Cl diffusion along the coincidence interface of Mo(110) with Ti-terminated TiN(111), 14:13 heterointerface supercell, azimuthal angle 0.8°, misfit strain of 0.2% and -2.7% accommodated in TiN by RPBE (remark: the same calculation in r2SCAN missed its lab check; an idealized interface) → activation energy for migration of the Cl interstitial or interstitialcy along [1̄11] 2.05 eV, activation energy for migration of the Cl interstitial or interstitialcy along [11̄2] 2.05 eV
Cl diffusion along the Σ3 (111)[1-10] symmetric tilt grain boundary in bcc W by PBEsol (remark: the same calculation in r2SCAN missed its lab check) → activation energy for migration of the Cl interstitial or interstitialcy along [11̄0] 1.80 eV, activation energy for migration of the Cl interstitial or interstitialcy along [112̄] 1.80 eV